DFT results

crystal & system & method & remark & log10 of the forward rate constant in site⁻¹ s⁻¹ at 200 °C and unit coverages & log10 of the forward rate constant in site⁻¹ s⁻¹ at 300 °C and unit coverages & log10 of the forward rate constant in site⁻¹ s⁻¹ at 400 °C and unit coverages \\
\hline
the reaction Ru(chd)(CO)3* + O* → Ru(cyclo[CH2CHCHCHCHCH])(CO)3* + OH* on Ru(10-15) precovered with 5.9 O per nm² & 1.69 nm² cell, chd: 1,3-cyclohexadiene & harmonic transition-state theory on RPBE//rev-vdW-DF2 & a ligand is bound by another atom than usual; the layer rearranges into a higher form than its reference, and a lower one may exist; an adsorbed state may be short-lived; the search may have missed a lower arrangement of the layer; may be too fast, as any rise to the separated fragments isn't counted & -2.0 & 0.6 & 2.4 \\